Simulation summary

| compound | symmetry | system | method | remark | result |
|---|---|---|---|---|---|
| a-InGaO (In:Ga = 1:2) | - | O atom (bonded to 3 Ga; 3.99 Å from the defect) at an O vacancy (charge +2; the missing O was bonded to 3 Ga; nearest metals Ga at 1.9 Å, Ga at 2.1 Å, Ga at 2.4 Å, Ga at 3.1 Å and In at 3.3 Å) | LAK on r2SCAN geometries | such values missed their lab check; a learned potential made the glass | ¹⁷O quadrupole coupling constant (C_Q) 5.71 MHz |
| cubic scandium(III) oxide | - | Al–Zr complex (Al_Sc–Zr_Sc), most stable geometry for each charge state | DD-r2SCAN | the supercell may bias an open shell's anisotropy; not checked against measurements | minimum principal component of the elastic dipole tensor for q = 0 (positive = expansive) -7.4 eV; intermediate eigenvalue of the elastic dipole tensor in charge state 0 (positive for lattice expansion) -6.5 eV; highest principal component of the elastic dipole tensor, P_max (charge state 0, positive for expansion of the host) -5.4 eV |
| clean AlAs(001)-c(4×4)β | - | reaction H2S(g) → SH* + H* (dissociative adsorption) at the two atoms of one dimer (bare As and bare As), the dimer is the middle one of its block, 1.28 nm² cell | r2SCAN+rVV10 | its k-points omit Γ, so the gap may be too wide | calculated gap between the highest occupied and lowest unoccupied levels of the unreacted thin slab (surface states included) 1.17 eV; calculated thin-slab band gap including surface states at the transition state 0.99 eV; calculated thin-slab band gap including surface states with the products adsorbed 0.79 eV |
| bare Ta(110) surface | - | surface Ta atom (bonded to H and 10 Ta, and to C and Si of the adsorbate; 0.2 Å above the adsorbate-free surface's top heavy atom) beside reacted SiHMe3 (split into C3H9Si (on Ta) and H (on Ta)), coverage 0.81 × 10¹⁴ cm⁻² | r2SCAN ΔSCF on r2SCAN+rVV10 geometries | its lab check passed, but had no case like this; other products may be lower | Ta 4f7/2 BE (vs. EF, one-point calibration to experiment) 22.10 eV; XPS chemical shift of Ta 4f7/2 from the substrate component 0.54 eV; initial-state contribution to the substrate-referenced tantalum 4f7/2 binding-energy shift 0.63 eV; Ta 4f7/2 XPS shift due to final-state effects, measured from the substrate's own peak -0.09 eV |
| a-GaZnO (Ga:Zn = 1:1) | - | O atom (bonded to 1 Ga and 3 Zn; 2.91 Å from the defect) at an O vacancy (charge 0; the missing O was bonded to 1 Ga and 3 Zn; nearest metals Zn at 1.6 Å, Ga at 1.6 Å, Zn at 1.8 Å, Ga at 3.0 Å and Zn at 3.0 Å) | r2SCAN | not checked against measurements; a learned potential made the glass; with the core hole its sign may differ | initial-state oxygen 1s core-electron binding energy minus its mean value in the film without defects 0.91 eV; defect-induced initial-state shift in the O 1s binding energy of the same atom -0.01 eV |
| bixbyite In2O3 | Ia-3 | F on O's site next to Zn on In's site, charge +1, spin 1/2, on the In site with 6 O at a mean 2.19 Å, about C1 symmetry, nucleus: In with 6 O at 2.17 to 2.22 Å, 2.22 Å from the atom with the most spin | PBEsol on HSE06 geometries | the isotropic part lacks core polarization | indium-115 isotropic HFC constant -65.3 MHz; ¹¹⁵In anisotropic HF coupling A_aniso (A∥ = A_iso + 2A_aniso) 0.69 MHz |
| (0001) face of beta-Si₃N₄ bearing 6.0 chlorine atoms and 6.0 NH groups per square nanometer | - | etch step (*N)2(*NH)SiCl + HF(g) + NH3(g) → (*N)(*NH)SiClF + *NH + NH3(g) (HF breaking the Si-N back bond (to *N), with NH3 as the proton's relay), in-plane cell area of 1.50 nm² | r2SCAN+rVV10 | one edge is a state of the slab's back | highest occupied level of the slab relative to the vacuum level before reaction -6.42 eV; E_LUMO − E_vac of the slab before reaction -1.85 eV; position of the slab's highest occupied electronic level after the step and loss of any gaseous product (vacuum level set to zero) -6.52 eV; lowest unoccupied energy level of the slab relative to vacuum after the reaction step and removal of any gaseous product -1.93 eV |
| zinc solute at the Σ7 CSL symmetric tilt boundary (321)[1̄11] in fcc rhodium | - | Rh substitutional site, 2.4 Å off the boundary plane, 1 solute/0.81 nm² | r2SCAN | this method missed its lab check | energy change on moving the solute from a substitutional site in bulk Rh to the segregation site -0.05 eV |
| Ir(CH₂CHCH₂)₃(a) → Ir(CH₂CHCH₂)₂(a) + CH₂CHCH₂(a) on Ir(111) precovered with 3.7 × 10¹⁴ CH₃C/cm² | - | A = 1.61 nm² | optB88-vdW//rev-vdW-DF2 | the same calculation in rev-vdW-DF2 missed its lab check on clean surfaces' barriers | transition-state energy relative to the adsorbed reactant 1.15 eV; Ea,rev (from separately adsorbed products) 3.75 eV; transition-state energy referenced to the vapour-phase reactant 0.25 eV |
| reaction of adsorbed CH₃OH with adsorbed O to give adsorbed CH₃O and adsorbed OH on Ru(0001) pre-covered with 9.8 O atoms per nm² | - | A = 1.02 nm² | optB88-vdW//rev-vdW-DF2 | not checked against measurements | ΔrE for separately adsorbed species 0.30 eV |
| rutile titanium(IV) oxide | - | Ga–Ga complex (Ga_Ti–Ga_Ti), charge -1, spin 1/2, about C2 symmetry, nucleus: Ti with 6 O at 1.92 to 2.01 Å, 4.53 Å from the atom with the most spin, mean of 2 alike | HSE06 | this charge is never the stable one | ⁴⁷Ti hyperfine matrix eigenvalue with the smallest absolute value -0.19 MHz; principal value of A(⁴⁷Ti) with the second-largest magnitude -0.21 MHz; principal titanium-47 hyperfine parameter of greatest magnitude -0.54 MHz; core contribution to A_iso(⁴⁷Ti) -0.01 MHz |
| hexagonal lanthanum(III) oxide | - | substitutional Cr impurity at the La site (Cr_La), net spin moment: 3 μB for charge 0, 4 μB for charge -1 | r2SCAN | the carrier changes its orbital on the way; one vibration describes it poorly; the host also self-traps holes; from an extrapolated curve; such barriers missed their lab check, and real ones can be far lower | hole capture barrier Eb (classical, CCD, initial charge state q = -1) 0.55 eV |
| amorphous SiOₓ with x = 1.5 (modelled as Si44O66) | - | reaction Si-Si + H2 → Si-H + H-Si of one molecule with one Si-Si bond, at one 2.41 Å bond picked as typical, with the attacked Si bonded to 4 Si, and the leaving Si to 2 O and 2 Si at angles of 102°, 110° and 118° to the bond | r2SCAN on r2SCAN+rVV10 geometries | the same calculation in r2SCAN+rVV10 missed its lab check on reaction energies; the glass is a bond-switching model | E(product) − E(empty glass) − E(free molecule) 0.68 eV |
| germanium (Ge) | Fd3̄m, cubic | interstitial nickel atom at a 30° Shockley partial dislocation, Burgers vector 1/6⟨112⟩, line along ⟨110⟩, glide plane (111), core structure: glide set, with its core atoms paired along the line, one defect per 16.1 Å of line | HSE06 on r2SCAN geometries | the same calculation in r2SCAN missed its lab check in Si; an electronic state is unsure | dislocation binding energy for a Fermi level 0.11 eV above the valence band maximum, positive if attractive 0.53 eV; dislocation binding energy for a Fermi level 0.61 eV above the valence band maximum, positive if attractive 0.53 eV |
| unbroken Si-N bond near the Si₃N₄-on-Si(001) interface | - | 1.8 Å into the amorphous Si3N4 from interface 1, total charge 0, reaction: among the atoms of Si-N + H2, a step that breaks H-H and forms Si-H, Si-H and N-H | r2SCAN | one path at one site in one model; a more direct path may be much lower; only H's modes are counted; not checked against measurements | zero-point energy correction to the forward activation energy, with hydrogen -0.031 eV; ZPE correction to the forward barrier (D) -0.022 eV; ZPE(transition state) − ZPE(final state) for hydrogen -0.224 eV; ΔE_ZPE,rev (D) -0.158 eV; zero-point energy of the products minus that of the reactants, with hydrogen 0.193 eV; difference in zero-point energy between products and reactants, with deuterium 0.137 eV |
| transition state for diffusion of O into the Si-terminated tetragonal MoSi₂(112) surface | - | O coverage 9.7 nm⁻² (8 per cell), least strongly bound atom between its lowest-energy surface and subsurface (depth ≤ 2.15 Å) sites, others stay on the surface | rev-vdW-DF2 | the layer reconstructs the surface, and other reconstructions may be lower | O height above the topmost atoms of the clean surface 0.56 angstrom; shortest O–Si distance 1.64 angstrom; shortest O–Mo distance 2.20 angstrom; minimum separation between this O and the remaining O adatoms 2.54 angstrom; net charge on oxygen (Bader partitioning) -1.51 e |